Simulation summary

BaBiAlSe4 in P21/m; r2SCAN shifted to the HSE06 gap + SOC; calculated onset energy in excess of the band gap E_g 0.10 eV; direct-transition absorption onset at α = 10 × 10⁴ cm⁻¹ 2.05 eV; α_dir(589 nm) 11 per μm; photovoltaic efficiency limit of a 0.5 μm film from direct optical transitions 25.2 %
Rb2LaPuSe4 in P2/m; r2SCAN+rVV10 shifted to the HSE06 gap; calculated onset energy in excess of the band gap E_g 0.31 eV; direct-transition absorption onset at α = 10 × 10⁴ cm⁻¹ 2.56 eV; α_dir(589 nm) 0.00 per μm; photovoltaic efficiency limit of a 0.5 μm film from direct optical transitions 12.2 %